potassium lead mercury chloride (K2PbHgCl6) (R3), rubidium replacing potassium (site 2 of 2), 1 in 6 / LDA (remark: doubtful: it includes the strain energy of another functional's geometry) / energy of substitution: -0.05 eV
Ca2 In1 Rh4 Sb3 (P-4m2, #115), neutral missing Sb atom (v_Sb) (5-fold site), 30-atom cell, from the pure elements / HSE06 (remark: doubtful: it includes the strain energy of another functional's geometry) / E_f: 3.68 eV
Al2 Bi1 La1 O6 (Imm2, #44), Si substitutional on Bi (Si_Bi), 1 in 4 / GGA-PBEsol / calculated largest energy gap near the Fermi level: 1.999 eV / calculated energy separation between the highest filled and lowest empty states: 0.759 eV
O8 Sr2 Zr3 (C2/m, #12), (110) surface plane, 16.9 Å film / LDA / E_vac − E_CBM: 1.90 eV
C1 N1 Ta2 (P-6m2, #187), (11-20) surface plane, 8.9 Å film / r2SCAN+rVV10 (remark: doubtful: it includes the strain energy of another functional's geometry) / surface energy γ: 3.20 J/m^2
K3 Nb2 O9 Ta1 (Pm, #6), N substitutional on O (N_O) (site 3 of 9), 1 in 18 / r²SCAN / total magnetic moment per cell: 1 μB / largest on-site spin moment: 0.675 μB
Na2ThF6 (P321), (10-10) surface, 20.7 Å film / r2SCAN+SOC / calculated bandgap: 7.20 eV
Al4 Ni1 Sc1 (P21/m, #11), (110) surface plane, 3.8 Å film / r²SCAN / E_vac − EF: 4.23 eV
Nb1 Rh8 (I4/mmm, #139), (100) surface plane, 8.1 Å film / HSE06 / calculated bandgap: 0.00 eV
ordered ReS0.5SeTe0.5 (P-1, #2), Cr substitutional on Re (Cr_Re) (next to 3 Re, 1 S, 3 Se and 2 Te), 1 in 12 / r2SCAN+rVV10 / total magnetic moment per cell: 1 μB / largest on-site spin moment: 2.012 μB
D03-ordered Fe3Co / GGA-PBEsol / magnetic moment: 2.26 μB per atom; vs lab value: Fe3Co (phase not stated): saturation moment per atom 2.5 μB (approximate peak value of Fe-Co alloys near this composition)
Ge3 Sc5 (P63/mcm, #193), In substitutional on Sc (In_Sc) (8-fold site), 1 in 20 / PET-OMat-S (machine-learned potential) / energy of substitution: 1.71 eV
C3 N1 Ti2 Zr2 (R-3m, #166) / GGA-PBEsol / density of states within about 0.2 eV of the Fermi energy: 0.245 states/eV per atom
chalcostibite copper antimony disulfide, C substitutional on S (C_S) (3-fold site), 12.5% C / HSE06 / calculated energy separation between the highest filled and lowest empty states: 0.000 eV
Ge4 Hf4 Ni1 Pd1 Pt2 (Cm, #8) / HSEsol (remark: doubtful: it includes the strain energy of another functional's geometry) / Hf2PtNiGe2–Hf2PtPdGe2 mixing energy (R3m endmembers as reference): 1.910 meV per atom
C1 Hf2 Zn1 (R-3m, #166), (11-20) surface plane, 4.9 Å film / SG4 / E_vac − EF: 3.47 eV
Cu2 S3 Si1 Te1 Zn1 (Cc, #9) / GGA-PBEsol / average distance d_avg from Te to the 4 nearest atoms: 2.508 angstrom
LiLuTe2 (P-3m1), (11-20) surface, 8.4 Å film / HSE06 / ionization energy: 5.83 eV
In3 S6 Sc1 (P21/m, #11), (010) surface plane, 3.8 Å film / HSE06 / mean nearest-neighbour distance: 2.445 angstrom / slab thickness between the outermost nuclei: 3.037 angstrom / shortest interatomic distance: 2.397 angstrom
α-zinc orthovanadate, Ge substitutional on Zn (Ge_Zn) (site 1 of 2), 1 in 6 / r2SCAN50 / calculated energy separation between the highest filled and lowest empty states: 5.408 eV
Bi2 In1 Pd6 (P-62m, #189), (10-10) surface plane, 19.5 Å film / HSE12s (remark: doubtful: it includes the strain energy of another functional's geometry) / surface energy γ: 0.99 J/m^2
Ag5 Au7 (C2/m, #12), (010) surface plane, 13.0 Å film / LDA / E_vac − EF: 4.86 eV
Mn5 Mo1 V4 (P4/mmm, #123), (101) surface plane, 11.2 Å film / LDA (remark: doubtful: it includes the strain energy of another functional's geometry) / surface energy γ: 4.01 J/m^2
Pb5SSe3Te (I4mm), neutral Pb vacancy (next to 5 Se and 1 Te), 30-atom cell, from the pure elements / GGA-PBEsol / E_f: 2.37 eV